First-principles data

At the DFT-PBEsol level, Mg3GeS4 in I-42m (on the lattice of Mg3GeSe4) shows a theoretical minimum direct energy gap of 2.211 eV.
At the HISS level, In4GaPAs4 in Imm2 (uniaxial [010] strain of -2.4%) shows a theoretical minimum direct energy gap of 1.029 eV, a strain energy Es of 4.862 meV/atom and a uniaxial stress (+ tensile, − compressive) of -2.507 GPa.